Calculated properties

[r2SCAN] Mo1 Nb1 S8 Ti2 in No. 25, [100] axis strained uniaxially by +2%: D(E) averaged from about 0.4 eV below to about 0.4 eV above EF = 0.387 states/eV per atom
[CHGNet 0.3.0 (machine-learned potential)] Sc2NiGaO6 in R3: single-crystal elastic constant C44 = 43.04 GPa, Voigt-Reuss-Hill Poisson ratio ν_VRH = 0.292, vL (polycrystal) = 5.742 km s⁻¹, speed of sound (shear waves, polycrystal) = 3.110 km s⁻¹, Debye temperature derived from elastic moduli = 466.2 K
[PBEsol] wurtzite magnesium monosulfide in No. 186: B0 = 58 GPa; vs experiment: MgS (Fm-3m): bulk modulus = 78.9 GPa
[TM] Cu2CdSiTe4 in Ama2 (remark: doubtful: it includes the strain energy of another functional's geometry): ΔE vs. I-42m order = 31.33 meV/atom
[rVV10] Te4As3PS2 in Cm: electron band mass = 0.11 m₀
[HISS] VTaSe4 in P2/c (remark: doubtful: the cells may be in different spin or electronic states, so their differences needn't come from the stated change): D(E) averaged from about 0.4 eV below to about 0.4 eV above EF = 0.094 states/eV per atom
[PBEsol] BaVCl6 in R-3, spins up-up-down: calculated band-gap energy = 0.00 eV
[HSE06] Mg3 S4 Se1 Sr3 Te1 in No. 5: formation enthalpy = -1.73 eV per atom
[HSE06] C1 Ga1 Zr3 in No. 221 (remark: without LO-TO splitting): highest Γ-point phonon frequency = 613 cm⁻¹
[TASK] Cd2 Mg6 S5 Te3 in No. 156: directionally averaged hole effective mass (harmonic mean) = 0.419 m₀
[r2SCAN] Cl4 Cs2 I2 W1 in No. 139: D(E) averaged from about 0.2 eV below to about 0.2 eV above EF = 1.301 states/eV per atom
[rVV10] C16H12N8Se2 in No. 2: formation enthalpy = 0.07 eV per atom